DFT results

We ran r2SCAN meta-GGA on the recoil ejection of F from the surface of initially clean Al(110) with 13.3 F atoms added per nm² (PKA: outermost F with 1 F–Al bond to the surface, direction: outward normal, cell: 0.90 nm², temperature: 0 K) and found that its length of its F-Al bond to the surface (before the kick) is 1.64 Å, its Bader charge of the kicked F (before the kick) is -0.83 e and its mean Bader charge of the Al bonded to it (before the kick) is 2.54 e.